Computed values

r2SCAN on HSE06 geometries run on wurtzite GaN, Pd dopant on a Ga site (PdGa), charge -1, spin 1, about Cs symmetry, nucleus: N with 3 Ga at 1.91 Å and 1 Pd at 2.14 Å, 2.14 Å from the atom with the most spin finished: ¹⁴N quadrupole coupling constant e²qQ/h = 0.32 MHz, Voronoi spin population of the atom = 0.220 electrons
r2SCAN on HSE06 geometries run on wurtzite AlN in P6_3mc, Be–vacancy complex (BeAl–VN), charge -1, spin 1/2, about Cs symmetry, nucleus: N with 4 Al at 1.88 to 1.90 Å, 1.9 Å from the atom with the most spin finished: ¹⁴N quadrupole coupling constant e²qQ/h = 0.13 MHz, Voronoi spin population of the atom = 0.036 electrons